Yb(H2PO2)3 (space group C2/m)
functional: r²SCAN+rVV10
single-layer electron affinity: 5.24 eV
monolayer total magnetic moment: 1 μB per formula unit
geometric thickness of one layer (without vdW radii): 6.67 Å
center-to-center distance between adjacent layers in the bulk: 5.78 Å
minimum interlayer atom–atom distance: 2.45 Å

InAsTe3 (space group P21/m)
functional: r²SCAN+rVV10
single-layer electron affinity: 5.16 eV
geometric thickness of one layer (without vdW radii): 7.04 Å
center-to-center distance between adjacent layers in the bulk: 10.24 Å
minimum interlayer atom–atom distance: 3.95 Å

PtTeBr2 (space group P-1)
functional: r²SCAN+rVV10
single-layer electron affinity: 5.40 eV
geometric thickness of one layer (without vdW radii): 6.85 Å
center-to-center distance between adjacent layers in the bulk: 7.80 Å
minimum interlayer atom–atom distance: 3.57 Å

CrSnSe3 (space group R-3)
functional: r²SCAN+rVV10
single-layer electron affinity: 4.58 eV
monolayer total magnetic moment: 3 μB per formula unit
geometric thickness of one layer (without vdW radii): 3.26 Å
lattice strain on going from bulk to free-standing monolayer: -0.5 %
center-to-center distance between adjacent layers in the bulk: 6.43 Å
minimum interlayer atom–atom distance: 3.80 Å

MoO(OH) (space group P21/m)
functional: r²SCAN+U+rVV10
single-layer electron affinity: 1.15 eV
geometric thickness of one layer (without vdW radii): 4.01 Å
lattice strain on going from bulk to free-standing monolayer: 0.2 %
center-to-center distance between adjacent layers in the bulk: 4.54 Å
minimum interlayer atom–atom distance: 1.45 Å

PtS2 (space group P21/c)
functional: r²SCAN+rVV10
single-layer electron affinity: 3.68 eV
geometric thickness of one layer (without vdW radii): 1.30 Å
center-to-center distance between adjacent layers in the bulk: 3.90 Å
minimum interlayer atom–atom distance: 3.54 Å

GdSeAt (space group Pmmn)
functional: r²SCAN+rVV10
single-layer electron affinity: 3.95 eV
geometric thickness of one layer (without vdW radii): 6.93 Å
center-to-center distance between adjacent layers in the bulk: 9.20 Å
minimum interlayer atom–atom distance: 4.26 Å

SnTeSe4 (space group C2/m)
functional: r²SCAN+rVV10
single-layer electron affinity: 5.15 eV
geometric thickness of one layer (without vdW radii): 3.28 Å
center-to-center distance between adjacent layers in the bulk: 6.25 Å
minimum interlayer atom–atom distance: 3.74 Å

ScOI (space group C2/m)
functional: r²SCAN+rVV10
single-layer electron affinity: 3.70 eV
geometric thickness of one layer (without vdW radii): 6.44 Å
lattice strain on going from bulk to free-standing monolayer: 0.0 %
center-to-center distance between adjacent layers in the bulk: 9.64 Å
minimum interlayer atom–atom distance: 4.04 Å

Cu2PuBr8 (space group C2/m)
functional: r²SCAN+rVV10
single-layer electron affinity: 6.19 eV
monolayer total magnetic moment: 4 μB per formula unit
geometric thickness of one layer (without vdW radii): 3.95 Å
center-to-center distance between adjacent layers in the bulk: 5.17 Å
minimum interlayer atom–atom distance: 3.79 Å

Sn3As2Te2S4 (space group R-3m)
functional: r²SCAN+rVV10
single-layer electron affinity: 4.08 eV
geometric thickness of one layer (without vdW radii): 16.48 Å
lattice strain on going from bulk to free-standing monolayer: -0.2 %
center-to-center distance between adjacent layers in the bulk: 19.67 Å
minimum interlayer atom–atom distance: 3.96 Å

P2O3 (space group P21), layer: kind 2 of 2
functional: r²SCAN+rVV10
single-layer electron affinity: 2.32 eV
geometric thickness of one layer (without vdW radii): 1.88 Å
center-to-center distance between adjacent layers in the bulk: 3.98 Å
minimum interlayer atom–atom distance: 3.14 Å